## a-Si3N4 with NH2 and NH surface densities of 4.3 and 4.3 nm⁻², band of the antisymmetric N-H stretch of NH2 bonded to Si (the higher in wavenumber of 2 such; one mode per cell) at the reacting site after the step N-H* + SiMe3(NMe2) → N-SiMe3* + HNMe2, simulation cell of 1.2 nm²
rev-vdW-DF2 results
remark: one small patch, and a learned potential made the glass; the product may have lower forms
average length of the stretching bonds: 1.022 angstrom

## lanthanum and vanadium co-doped HfO2, monoclinic P21/c polymorph, 6.25% and 6.25% of cation sites respectively, unstressed, disorder represented by a single Hf28La2V2O64 quasirandom cell
LDA results
remark: not checked against measurements
shortest pseudocubic lattice parameter: 5.068 angstrom
intermediate pseudo-cubic cell parameter: 5.141 angstrom
longest pseudocubic lattice parameter: 5.280 angstrom

## wet-etch step in which HF and H3O⁺ in water jointly break the Ge-O bond of the GeO2 cluster model GeF3-OGe(OH)3, 3 more waters included explicitly, 1 mol dm⁻³ etchant with its components already associated, proceeds associatively, not by the lowest path found
ωB97M-V/C-PCM//B3LYP-D4 results
remark: this method missed its lab check; rough, as a constrained structure stands in for a saddle
Gibbs free energy of activation ΔG‡ at 25 °C for the greatest climb from the reactants or any previously reached minimum: 48.5 kJ mol⁻¹

## amorphous gallium zinc oxide with an atomic Ga:Zn ratio of 1:5, O atom (bonded to 1 Ga and 3 Zn; 2.79 Å from the defect) at an O vacancy holding two H (charge +2; as one H on metal and a hydroxyl; the missing O was bonded to 4 Zn; nearest metals Zn at 1.9 Å, Zn at 1.9 Å, Zn at 2.3 Å, Zn at 2.9 Å and Zn at 3.1 Å)
LAK on r2SCAN geometries results
remark: such values missed their lab check; a learned potential made the glass
¹⁷O QCC (C_Q): 4.27 MHz

## a Ga dangling bond (backed by three N) near the interface of SiO2 on the polar faces of Al0.25Ga0.75N, 0.6 Å into the Al0.25Ga0.75N from interface 1, the metal face, (0001), of Al0.25Ga0.75N against SiO2, total charge 0, reaction: among the atoms of Ga-Cl + H2O, a step that breaks Al-Cl and forms Al-O
r2SCAN+rVV10 + transition-state theory with a kT/h prefactor results
remark: one path at one site in one model; a more direct path may be much lower; may include a change elsewhere in the stack; the reactants have a lower arrangement; not checked against measurements
log₁₀(kf / s⁻¹) at 125 °C: 8.0
log₁₀(kf / s⁻¹) at 400 °C: 10.2

## gaseous Ru(OMe)3, name: trimethoxoruthenium
binary-encounter-Bethe (BEB) theory on Hartree-Fock orbitals with an ωB97M-V threshold results
remark: not checked against measurements
total electron-impact ionization cross section at 10 eV: 0.118 Å²

## substitutional carbon (C_O) near the interface in an amorphous SiO2-on-InGaZnO4 stack, both layers amorphous, 2.5 Å into the a-InGaZnO4 from interface 2
r2SCAN results
remark: one site in one model; one charge is only metastable; the glass itself may hold the carrier; includes a wider rearrangement of the stack; an unsure charge correction; the same calculation in HSE06 missed its lab check
Et − Ev (+6/+5), a-InGaZnO4: 1.86 eV

## single-atom Au on monolayer h-BN
transition-state theory on r2SCAN+rVV10 results
remark: this method missed its lab check on barriers; the prefactor is assumed, and may be tenfold off
single-path hopping rate in the most favorable direction at 25 °C: 1.3e+11 s⁻¹
single-path hopping rate in the most favorable direction at 100 °C: 3.5e+11 s⁻¹

## the gas-phase silylation MoCl5 + Si2Cl6 → Mo(SiCl3)Cl4 + SiCl4
ωB97X-D3(BJ) results
first reactant's reacting Mo–Cl bond length: 2.28 angstrom
Mo–Cl Mayer bond order in the first reactant (reacting bond): 1.13
q_Hirshfeld(Mo) in the first reactant: 0.65 e
d(Si–Si) of the reacting bond in the second reactant: 2.31 angstrom
Mayer bond order (MBO) of the second reactant's reacting Si–Si bond: 0.90
partial atomic charge (Hirshfeld) on the reacting silicon of the second reactant: 0.24 e

## α-aluminum(III) oxide, Mg-Hf pair (Mg_Al–Hf_Al), charge -1, spin 1/2, about C3 symmetry, nucleus: Hf with 6 O at 2.05 to 2.14 Å, part of the defect and with the most spin
r2SCAN on HSE06 geometries results
remark: hardly checked against measurements for such a metal; the orbital term is left out, and may be large; the isotropic part lacks core polarization
isotropic hyperfine coupling constant of ¹⁷⁷Hf: 90.2 MHz
¹⁷⁷Hf anisotropic hyperfine parameter b (A∥ = a + 2b): 14.1 MHz

## aqueous equilibrium [Sb(OH)3] + Br⁻ + H⁺ ⇌ [SbBr(OH)2(H2O)]
ωB97M-V/C-PCM//B3LYP-D4 with no outer waters and a literature proton hydration energy results
remark: not checked against measurements, and ωB97M-V/SMD's mean absolute error on binding constants is 9.3 log units
logarithm of the equilibrium constant (log_10 K) at 25 °C: 0.0

## wurtzite aluminium nitride, Li-C pair (Li_Al–C_N), charge 0, spin 1/2, about Cs symmetry, nucleus: N with 1 C at 1.55 Å and 3 Al at 1.87 to 2.04 Å, 1.55 Å from the atom with the most spin
r2SCAN on HSE06 geometries results
remark: this charge is never the stable one; in a test radical the isotropic part was over 25% off the all-electron value
a_iso(¹⁴N): 5.92 MHz
¹⁴N anisotropic hyperfine constant b (A∥ = a + 2b): 4.71 MHz

## amorphous In-Ga-Zn-O (In:Ga:Zn = 2:3:1), Ga atom (neighbours O at 1.91, 1.92 and 2.04 Å; H at 1.53 Å; nearest metal Ga at 3.15 Å; 1.53 Å from the defect) at an O vacancy with one H 2.5 Å away (charge -1; as H on metal; the missing O was bonded to 2 Ga and 1 Zn; the metals nearest to the vacant site are Ga at 1.4 Å, Zn at 1.6 Å, Ga at 2.9 Å, Ga at 3.4 Å and Zn at 3.4 Å)
r2SCAN results
remark: such values missed their lab check; a learned potential made the glass; metals trap two of the electrons, and in HSE06 such forms are almost never as stable as charge +1; the sign means little, as η is near 1
⁷¹Ga quadrupole coupling constant (C_Q): -32.9 MHz
quadrupole asymmetry parameter η: 0.93

## decomposition of surface-bound CH3CH2OH to surface-bound CH3CH2O and H on Ir(111) with 2.9 coadsorbed CH2CHCH2 per nm², A = 1.03 nm²
r2SCAN+rVV10//rev-vdW-DF2 results
remark: the same calculation in rev-vdW-DF2 missed its lab check on clean surfaces' barriers; any barrier to entering the layer is left out
apparent activation energy relative to the gas-phase reactant: -0.04 eV

## trinickel aluminide (Pm-3m), L1_2 phase, under uniaxial tensile stress along [100]
RPBE results
remark: the same calculation in PBEsol missed its lab check; in PBEsol an instability sets in before the peak
theoretical tensile strength, taken at the first true-stress peak: 32.5 GPa

## N vacancy near the interface of Al0.5Ga0.5N strained in-plane to the GaN(0001) lattice, 1.5 Å deep on the Al0.5Ga0.5N side of interface 2 with N-polar (000-1) GaN, 2 Al + 2 Ga neighbours
r2SCAN results
remark: one site in one model; one charge is only metastable; the same calculation in HSE06 missed its lab check
trap energy ET − EV for the +3/+2 transition, with respect to the GaN valence band: -0.12 eV
trap energy ET − EV for the +3/+1 transition, with respect to the GaN valence band: -0.13 eV
trap energy ET − EV for the +2/+1 transition, with respect to the GaN valence band: -0.14 eV
trap energy ET − EV for the +1/0 transition, with respect to the GaN valence band: 2.53 eV
trap energy ET − EV for the 0/-1 transition, with respect to the GaN valence band: 2.89 eV

## gas-phase reaction CHCCHCCO → CHCCHC + CO
a collision-limit estimate on ωB97M-V//PBE0-D3(BJ) with Lindemann falloff results
remark: not checked against measurements; a species has a lower, rearranged form; the products need a change of spin
common logarithm of an upper bound to k in s⁻¹ at 300 °C, N2 bath gas at 100 Pa: -16.0

## SiO2 on (1-100)-oriented SiC (4H polytype), interstitial H (charge -1; 1.7 Å into the 4H-SiC from the interface; nearest its centre are H at 0.0 Å, C at 1.1 Å and Si at 2.0 Å) in a stack
PBEsol on HSE06 geometries results
remark: atoms' shifts narrowly missed their lab check; one small model of the interface
defect-induced initial-state C 1s core-level shift for one atom 2.2 Å from the defect center: -0.52 eV
defect-induced initial-state Si 2p core-level shift for one atom 2.3 Å from the defect center: -0.40 eV
defect-induced initial-state C 1s core-level shift for one atom 2.5 Å from the defect center: -0.51 eV
defect-induced initial-state Si 2p core-level shift for one atom 2.5 Å from the defect center: -0.36 eV
defect-induced initial-state C 1s core-level shift for one atom 2.6 Å from the defect center: -0.52 eV
defect-induced initial-state C 1s core-level shift for one atom 2.7 Å from the defect center: -0.28 eV

## interstitial O near the interface of amorphous HfO2 on amorphous InGaZnO4, 4.5 Å into the amorphous InGaZnO4 from interface 2, bonded to 2 O at charge +2, bonded to 1 In + 2 Zn at charge -2, Fermi level at the VBM of amorphous InGaZnO4, against O2 molecules
HISS results
remark: one site in one model; not checked against measurements
formation energy for a defect charge of 0: 1.26 eV

## clean (0001) surface of cobalt, surface Co atom (bonded to 9 Co, and to Cl of the adsorbate; 0.1 Å above the adsorbate-free surface's top heavy atom; one of 8 alike) beside the adsorbed product of the step TaCl5 → TaCl4* + Cl*, surface coverage 1.19 nm⁻²
r2SCAN on r2SCAN+rVV10 geometries results
remark: the product may have lower forms
atoms-in-molecules (AIM) charge on Co in the ground state: 0.10 e
final-state partial charge on Co from Bader analysis, including the charge of the core hole: -0.02 e
ground-state μ_spin(Co): 1.86 Bohr magnetons
site-resolved Co spin moment after core-hole creation: 0.51 Bohr magnetons
spread of the Co 2p3/2 initial-state shifts across like atoms (highest minus lowest): 0.06 eV

## ZnS (P63mc), wurtzite structure, in tension along [10-10], other stresses relaxed
PBEsol results
σ_true at 15% tensile strain: 12.1 GPa
σ_true at 16.2% tensile strain: 12.4 GPa
σ_true at 16.9% tensile strain: 12.5 GPa
σ_true at 17.5% tensile strain: 12.4 GPa
σ_true at 18.8% tensile strain: 12.0 GPa
σ_true at 20% tensile strain: 9.57 GPa

## fluorinated m-HfO2(-111) slab with 18.3 F atoms per nm² of surface, surface Hf atom (bonded to 4 F and 4 O; 2.3 Å below the adsorbate-free surface's top heavy atom) beside intact adsorbed BF3, surface coverage 0.76 nm⁻²
PBEsol ΔSCF on r2SCAN+rVV10 geometries results
remark: its lab check passed, but had no case like this; the surface is metastable, as it has a lower form; its calibration, in a metal, may not carry over; a bond of the surface opens; less sure for a transition metal in a compound
Hf 4f7/2 binding energy (referenced to the vacuum level of the adsorbate-free surface, calibrated to one measured line): 24.55 eV

## gaseous Pt(OH)(dmap), name: (1-dimethylamino-2-propoxo)(hydroxo)platinum
ωB97X-D3(BJ) results
ZPE: 5.142 eV

## the aqueous oxidation of the Si-Si bond of Si(OH)-Si at a corner of a ten-atom cage cut from silicon and capped with H, as on a (111) face (a cluster model of silicon) by H2O2 with HF, 3 further explicit waters, etchant at 1 mol/L, its parts already together, an alternative to the lowest path found, multistep oxidation
PBE0-D3(BJ)/SMD//B3LYP-D4 results
remark: this method missed its lab check
Gibbs free energy of activation ΔG‡ at 25 °C for the greatest climb from the reactants or any previously reached minimum: 98.2 kJ mol⁻¹